Simulation summary

1. Sr-Ca-Zn compound Sr<sub>2</sub>Ca<sub>3</sub>Zn<sub>2</sub> in C2/m, #12: PET-MAD-S 1.6 (machine-learned potential) volume 36.3 Å³ per atom
2. Y-Cu-Ag-Al compound Y<sub>3</sub>CuAg<sub>2</sub>Al<sub>3</sub> in P-62m, #189: DFT (PBEsol) volume 20.0 Å³ per atom